Computed values

Formula; Space group; Case; Theory; Remark; Result
melt-quenched amorphous InGaZnO4 (quench rate 3 K/ps); -; "In atom (neighbours O at 2.11, 2.13, 2.17, 2.20, 2.28 and 2.44 Å; nearest metal Zn at 3.05 Å; 2.27 Å from the defect) at an O vacancy (charge +2; the missing O was bonded to 2 In and 2 Zn; nearest metals Zn at 2.1 Å, In at 2.2 Å, In at 2.3 Å, Zn at 2.5 Å and Ga at 2.7 Å)"; LAK on r2SCAN geometries; "such values missed their lab check, which had only other elements; a learned potential made the glass; includes a lasting rearrangement of the glass; the sign means little, as η is near 1"; "quadrupole coupling C_Q of ¹¹⁵In 134 MHz; field-gradient asymmetry η 0.92"
α-quartz GeO2; P3121; Al on Ge's site next to Y on Ge's site, in its lowest form at each charge; r2SCAN meta-GGA; "the supercell may bias an open shell's anisotropy; not checked against measurements"; "slope of the formation energy with tensile biaxial strain in the (001) plane (charge -1, Fermi level at the valence band top) -90 meV/%; slope of the formation energy with tensile strain under uniaxial stress along [100] (charge -1, Fermi level at the valence band top, minimum over orientations) -60 meV/%; slope of the formation energy with tensile strain under uniaxial stress along [100] (charge -1, Fermi level at the valence band top, maximum over orientations) -3 meV/%"
amorphous Ga2O3 (a-Ga2O3); -; "H atom (neighbours Ga at 1.59 Å (which has 4 O), Ga at 2.01 Å (4 O); nearest O at 2.35 and 2.37 Å) at an O vacancy holding one H (charge -1; as H on metal; the missing O was bonded to 3 Ga; nearest metals Ga at 1.5 Å, Ga at 1.7 Å, Ga at 2.0 Å, Ga at 3.1 Å and Ga at 3.3 Å)"; HSE06 on r2SCAN geometries; "such values missed their lab check, which had only other elements; a learned potential made the glass; metals trap two of the electrons"; "quadrupole coupling C_Q of ²H 0.058 MHz; field-gradient asymmetry η 0.48"
SiO2(101) (α-cristobalite, 4.9 single silanols/nm²); -; "band of the O-C stretch of CH3 bonded to O (the 3rd highest in wavenumber of 3 such; one mode per cell) at the reacting site before the step O-Hf(OMe)3* + H2O → O-Hf(OH)(OMe)2* + MeOH (earlier: Hf(OMe)4 monomer binds at O-H and loses OMe as MeOH), 1.6 nm² surface cell"; r2SCAN+rVV10; -; "mean length of the stretching bonds 1.424 Å; Cartesian force constant between the bond's two atoms (along the bond) 20.4 eV/Å²"
wurtzite GaN; P63mc; Fe on Ga's site next to a vacancy of N, net spin 5 μB at charge +3 and 4 μB at charge +2, in a metastable form at charge +2; HSE06 hybrid DFT; such values missed their lab check; emission width at 0 K (electron capture at charge +3) 0.40 eV
Ge(100)-(2×1) slab with one OH at the same end of every dimer in a row and one H at the opposite end; -; "Cl atom (bonded to Ge of the surface; accepting an H bond from O) of reacted ZrCl4 (split into Cl3HOZr (with OH from the slab, on O) and Cl (on Ge)), surface coverage 0.78 nm⁻²"; r2SCAN ΔSCF on r2SCAN+rVV10 geometries; "not checked against measurements; other products may be lower"; "core-level Cl 2p3/2 binding-energy shift (relative to Cl bonded to Zr in gaseous ZrCl4) -2.57 eV; initial-state part of the Cl 2p3/2 shift (relative to Cl bonded to Zr in gaseous ZrCl4) -0.62 eV; final-state (screening) part of the Cl 2p3/2 shift (relative to Cl bonded to Zr in gaseous ZrCl4) -1.95 eV"
CdTe; F-43m, cubic; tensile axis ∥ [210], all other σ_ij = 0; HSE06 on r2SCAN geometries; on a coarse k-mesh that may miss the band edges; band gap (at r2SCAN's highest stress) 1.02 eV
diamond(100)-(2×1), with one H on each dimer atom, after replacing 15.8 H per nm² by Br; -; 1.01 nm² supercell; HSE06//r2SCAN+rVV10; "a rebuilt layer, which a real surface needn't reach; r2SCAN+rVV10 missed its lab check on level shifts"; shift of the vacuum level from the unmodified surface (against the potential deep in the slab) 2.21 eV
non-crystalline Al2O3 carrying 7.2 OH per nm² of surface; -; F atom (bonded to Ta, and to Al of the surface) of intact adsorbed TaF5, surface coverage 0.90 nm⁻²; r2SCAN ΔSCF on r2SCAN+rVV10 geometries; "not checked against measurements; one small patch, and a learned potential made the glass; the surface is metastable, as it has a lower form; a bond of the surface opens"; "core-level F 1s binding-energy shift (relative to F bonded to Ta in gaseous TaF5, a mean over 5 such atoms) -2.88 eV; initial-state part of the F 1s shift (relative to F bonded to Ta in gaseous TaF5, a mean over 5 such atoms) -2.15 eV; final-state (screening) part of the F 1s shift (relative to F bonded to Ta in gaseous TaF5, a mean over 5 such atoms) -0.73 eV"
gas-phase protolysis MoH2(EtCp)2 + HCl → MoH2(EtCp)Cl + EtCpH; -; EtCpH: 1-ethylcyclopentadiene; ωB97M-V//ωB97X-D3(BJ); this method missed its lab check on transition metals' reaction enthalpies; "reaction enthalpy at 298 K 128.8 kJ/mol; Gibbs energy of reaction at 100 °C and 1 bar 104.4 kJ/mol; Gibbs energy of reaction at 200 °C and 1 bar 97.8 kJ/mol; Gibbs energy of reaction at 300 °C and 1 bar 91.3 kJ/mol; Gibbs energy of reaction at 400 °C and 1 bar 85.0 kJ/mol"
amorphous Ga-Zn oxide (Ga:Zn = 1:5); -; "O atom (of a hydroxyl; neighbours Zn at 1.99 Å (which has 4 O), Zn at 2.09 Å (4 O), Zn at 2.10 Å (4 O); H at 0.968 Å; 0.97 Å from the defect) at interstitial H (charge +1; as a hydroxyl; nearest metals Zn at 2.4 Å, Zn at 2.6 Å, Zn at 2.6 Å, Zn at 3.0 Å and Ga at 3.0 Å), 1 eV broadening, energy scale calibrated to ZnO's measured peak"; LAK with a full core hole on r2SCAN geometries; "not checked against measurements; a learned potential made the glass"; peak cross-section of the O K-edge absorption (the only peak) 1.23 Mb
gaseous NiMe; -; name: methylnickel; G0W0@ωB97X-D3(BJ)//ωB97X-D3(BJ); not checked against measurements; "binding energy of occupied level 7 (counted from the highest, with levels of like energy grouped) 10.6 eV; binding energy of occupied level 8 (counted from the highest, with levels of like energy grouped) 11.5 eV; binding energy of occupied level 9 (counted from the highest, with levels of like energy grouped) 13.4 eV; binding energy of occupied level 10 (counted from the highest, with levels of like energy grouped) 13.4 eV; binding energy of occupied level 11 (counted from the highest, with levels of like energy grouped) 21.2 eV"
porous organosilicate glass (SiCOH) with two methyl groups to three Si (modelled as Si27C18O45H54); -; reaction Si-O + CH3OH → Si-OCH3 + H-O of one molecule with one Si-O bond, at one 1.62 Å bond picked as typical, with the attacked Si bonded to 3 O and 1 C, and the leaving O to 2 Si at an angle of 150° to the bond, in the product; r2SCAN+rVV10; the glass is a bond-switching model; "Bader charge of the attacked Si 3.14 e; Bader charge of the leaving O -1.50 e; Bader charge of the molecule's O -1.38 e; Bader charge of the transferred H 0.68 e"
Au_i in amorphous Ta40W35Si25; -; largest interstitial voids as initial sites, relaxed, arithmetic mean over sites; RPBE on r2SCAN geometries; "not checked against measurements; a learned potential made the glass; the glass settled further at some sites"; solution energy (against bulk Au) 1.22 eV
hydroxylated monoclinic ZrO2(001), with 7.5 bridging OH per nm²; -; "surface O atom (bonded to 2 Zr, and to Zr of the adsorbate; 0.6 Å below the adsorbate-free surface's top heavy atom; one of 2 alike) beside the adsorbed product of the step O-H* + Zr(NEtMe)4 → O-Zr(NEtMe)3* + HNEtMe, coverage 0.93 per nm²"; HSE06 ΔSCF on r2SCAN+rVV10 geometries; "its lab check passed, but had no case like this; the product may have lower forms"; "core-level O 1s binding energy (from the vacuum level of the adsorbate-free surface, calibrated to one measured line) 534.67 eV; core-level O 1s binding-energy shift (relative to the substrate's own line) -0.38 eV"
dissociation of adsorbed HCHO into HCO* and H* on Ru(0001) bearing 1.3 hexafluoroacetylacetonate per nm²; -; 1.59 nm² cell, hfac: hexafluoroacetylacetonate; harmonic transition-state theory on rev-vdW-DF2; "this method missed its lab check on clean surfaces' barriers; any barrier to entering the layer is left out"; log10 of the reaction probability per collision from the gas (300 °C, if the layer doesn't block it) 0.0
(0001) face of beta-Si3N4 carrying 6.0 NH2 sites and 6.0 NH sites per nm²; -; band of the antisymmetric N-H stretch of weakly hydrogen-bonded NH2 bonded to Si (4 modes per cell) at the reacting site before the step N-H* + HfCl4 → N-HfCl3* + HCl, 1.5 nm² surface cell; DFT (PBEsol); not checked against measurements; infrared intensity (per cell, field normal to the surface) 30 km/mol
fluorinated anatase TiO2(101), with 10.3 F per nm²; -; reaction TiH3* + F* → Ti vacancy + TiH3F(g) at a top Ti atom (originally bonded to 4 O and 2 F), 1.16 nm² supercell; r2SCAN+rVV10; "not checked against measurements; a state may be metastable"; desorption energy of the etch product 4.05 eV
Ta2C; P-3m1, trigonal; point defect Fe_Ta, chemical potentials bounded by the elemental phases or spontaneous vacancy formation, competing compounds not considered; RPBE on r2SCAN geometries; not checked against measurements; "solution energy (Ta-rich, Fe from bulk Fe) 2.21 eV; solution energy (C-rich, Fe from bulk Fe) 1.22 eV"
bcc Mo Σ5 (210)[001] symmetrical tilt grain boundary with Sb impurity; -; 0.89 nm² per solute atom; DFT (PBEsol); the same calculation in r2SCAN missed its lab check; segregation energy from a substitutional site in bulk Mo (negative if bound) (most stable site) -0.73 eV
orthorhombic Pca2_1 HfO2 with Al and Sc on 3.12% and 3.12% of the cation sites and compensating V_O on 1.56% of the O sites; -; at zero stress, single quasirandom Hf30AlScO63 supercell without domain walls, tensor axes: 1 long axis, 3 along P (P = 0 in fluorite); r2SCAN+rVV10; not checked against measurements; "elastic constant C11 379 GPa; elastic constant C22 399 GPa; elastic constant C33 380 GPa; elastic constant C23 129 GPa; elastic constant C13 111 GPa; elastic constant C12 148 GPa"
H/Si(001)-(2×1) (fully covered apart from the reacting sites); -; band of the antisymmetric Ge-H stretch of GeH3 bonded to Ge (2 modes per cell) at the reacting site after the step Ge2H6(g) → Ge2H5* + H* (at the two atoms of one dimer (bare Ge and bare Ge)), 2.4 nm² surface cell; rev-vdW-DF2; the product may have lower forms; mean length of the stretching bonds 1.540 Å
MgO; Fm-3m; Al on Mg's site next to Ti on Mg's site, charge 0, spin 3/2, about C2v symmetry, nucleus: Ti with 6 O at 2.23 to 2.24 Å, part of the defect and with the most spin; PBEsol on HSE06 geometries; "not checked against measurements; not a gapped ground state in this method; the sign means little, as η is near 1"; quadrupole coupling eQVzz/h of ⁴⁷Ti -10.0 MHz
amorphous HfO2 slab, bare before O was replaced by 2 Br at 0.8 per nm²; -; recoil ejection of HfBr from the surface, HfBr incl. shared ligands, outward surface-normal kick, 5 Hf-O, 1 Br-Hf surface bonds, Hf 1.65 Å below the top atom, 1.19 nm² cell, 0 K; r2SCAN molecular dynamics; "not checked against measurements; a learned potential made the glass"; "outward kinetic energy left to the HfBrO2 once it has escaped (estimated after a recoil of 21.35 eV) 1.1 eV; outward kinetic energy left to the HfBrO2 once it has escaped (estimated after a recoil of 28.97 eV) 9.83 eV"
CH2CHCHCH2 adsorbed on Si-terminated hexagonal MoSi2(10-11); -; -; rev-vdW-DF2; this method missed its lab check; "adsorption energy (negative if bound) -1.56 eV; formation energy (against CH4(g) and H2(g)) 3.21 eV"
amorphous gallium zinc oxide with an atomic Ga:Zn ratio of 5:1; -; "Ga atom (bonded to 4 O; 3.71 Å from the defect) at an O vacancy holding one H (charge -1; as H on metal; the missing O was bonded to 3 Ga; nearest metals Ga at 1.5 Å, Ga at 1.5 Å, Ga at 1.8 Å, Ga at 3.3 Å and Ga at 3.5 Å)"; r2SCAN meta-GGA; "not checked against measurements; a learned potential made the glass; metals trap two of the electrons; without the cell's charged background, about 0.2 eV higher per unit of positive charge; with the core hole its sign may differ"; "initial-state Ga 1s binding-energy shift (relative to its element's mean in the defect-free film) 0.20 eV; initial-state Ga 1s binding-energy shift (relative to the same atom without the defect) -0.07 eV"
4H-SiC; P6_3mc, hexagonal; carbon-on-silicon antisite defect complexed with a vanadium atom occupying a silicon lattice site, 4H polytype, charge +1, on the Si site with 4 C at 1.88 to 1.89 Å and the Si site with 4 C at 1.89 to 1.90 Å, atom: C with 4 C at 1.66 to 1.67 Å, part of the defect; HSE06 ΔSCF on r2SCAN geometries; such values missed their lab check; core-level C 1s binding-energy shift (relative to the mean over C's sites in the perfect crystal) 3.89 eV
grain-boundary C in bcc W (Σ5 (001) twist); -; interstitial, 1.0 solute atoms/nm²; LAK + Landauer transport; "the same calculation in r2SCAN missed its lab check on pure metals' clean boundaries; may not be converged"; "specific resistance added to the clean boundary's -0.3 fΩ m²; specific resistance 2.00 fΩ m²; mean electron reflection probability 61.0 %; Landauer conductance per area 0.3047 ×10¹⁵ S/m²"
decomposition of surface-bound Co(CO) to Co* and CO* on Si-terminated CoSi2 (111); -; -; optB88-vdW//rev-vdW-DF2; "the same calculation in rev-vdW-DF2 missed its lab check; the barrier may be too low, as DFT didn't follow the whole path"; activation barrier from the adsorbed reactant 1.58 eV
bare TiSi2 (001) substrate (C54 phase); -; "surface Ti atom (bonded to 7 Si, and to F of the adsorbate; level with the adsorbate-free surface's top heavy atom) beside reacted SF4 (split into S (on Si and Ti), 3 × F (on Ti) and F (on Si and Ti)), surface coverage 0.64 nm⁻²"; PBEsol ΔSCF on r2SCAN+rVV10 geometries; "its lab check passed, but had no case like this; the thin slab distorts; the surface is metastable, as it has a lower form; other products may be lower"; core-level Ti 2p3/2 binding-energy shift (relative to the substrate's own line) 0.50 eV
hydroxylated (0001) slab of hexagonal La2O3 (OH coverage: 10.0 nm⁻²); -; "C atom (in C6H18HfN3; bonded to 3 H and N; one of 6 alike) of the adsorbed product of the step O-H* + Hf(NMe2)4 → O-Hf(NMe2)3* + HNMe2, surface coverage 0.83 nm⁻²"; r2SCAN ΔSCF on r2SCAN+rVV10 geometries; "not checked against measurements; one of several forms of this termination; the surface is metastable, as it has a lower form; the product may have lower forms"; initial-state part of the C 1s shift (relative to C bonded to 3 H and N in gaseous Hf(NMe2)4, a mean over 8 such atoms) -1.00 eV
amorphous In-Ga-Zn-O (In:Ga:Zn = 1:2:1); -; "In atom (neighbours O at 2.07, 2.14, 2.14, 2.17, 2.23 and 2.57 Å; nearest metal Ga at 2.94 Å; 5.16 Å from the defect) at an O vacancy holding one H (charge 0; as H on metal; the missing O was bonded to 1 In, 1 Ga and 1 Zn; nearest metals Ga at 1.8 Å, Zn at 2.2 Å, In at 2.5 Å, Zn at 3.2 Å and Ga at 3.2 Å)"; HSE06 on r2SCAN geometries; "not checked against measurements; a learned potential made the glass; this method's Ga and In couplings were 30 to 70% too small in two measured radicals; the isotropic part lacks core polarization; this form is never the stable one in HSE06"; "isotropic ¹¹⁵In hyperfine coupling 67.3 MHz; principal ¹¹⁵In hyperfine value (smallest in size) 65.7 MHz; principal ¹¹⁵In hyperfine value (middle in size) 65.8 MHz; principal ¹¹⁵In hyperfine value (largest in size) 70.3 MHz"